tetragonal TiZnCu₂S₄ (space group I-4, No. 82) | TASK | computed lowest direct bandgap: 1.380 eV
tetragonal CuRh (space group I4₁/amd, No. 141) | r2SCAN+rVV10 (remark: doubtful: it includes the strain energy of another functional's geometry) | formation enthalpy: 0.07 eV per atom
hexagonal SnGaFeZr₆ (space group P-6, No. 174), biaxially strained by -1% in the (0001) plane | r2SCAN | mean atomic volume: 20.4 Å³ per atom
orthorhombic Au₃Pd₃V₂ (space group Fmmm, No. 69) | optB88-vdW (remark: doubtful: it includes the strain energy of another functional's geometry) | formation enthalpy: -0.08 eV per atom
triclinic C₉H₅N (space group P-1, No. 2), P = 1 GPa | r2SCAN+D3(BJ) | cell parameter a: 3.630 Å | b-axis lattice constant: 8.555 Å | unit cell dimension c: 10.08 Å | volumetric mass density: 1.407 g/cm³ | mean nearest-neighbour distance: 1.147 Å | shortest H–neighbor distance in the first coordination shell: 1.080 Å
monoclinic RhCaSr₂S₆ (space group P2₁/c, No. 14) | PET-OMat-S (machine-learned potential) | isotropic shear modulus μ (Hill approximation): 21.79 GPa | E_VRH: 57.76 GPa | VRH Poisson's ratio: 0.326 | polycrystalline P-wave velocity: 4.760 km s⁻¹ | S-wave velocity of the polycrystalline material: 2.421 km s⁻¹ | Debye temperature from elastic wave velocities: 284.8 K
cubic SnIrHf (space group F-43m, No. 216) | HSE06 | DOS within ~0.2 eV of E_F: 0.951 states/eV per atom | mean Fermi velocity ⟨v_F⟩: 3.569 10⁵ m/s
hexagonal RuSc₆Te₂ (space group P-62m, No. 189), under uniaxial strain of -2.25% in the [1-100] direction, other dimensions fixed | r2SCAN (remark: doubtful: the cells may differ in a second way, such as a distortion that only some of them made, so their differences needn't come from the stated change) | DOS within ~0.2 eV of E_F: 0.901 states/eV per atom